Calculated properties

With DFT-PBE, we obtain for a (11-20)-oriented surface of AlInO3 (R3c) (thickness t = 10.4 Å) an IP of 6.59 eV.
Calculations on Bi substituting for W (site 3 of 3) in NbW3Se8 (Pmm2) (1 in 6) with r2SCAN+rVV10 yield an electronic DOS in a window of about ±0.4 eV centered on the Fermi energy of 0.397 states/eV per atom.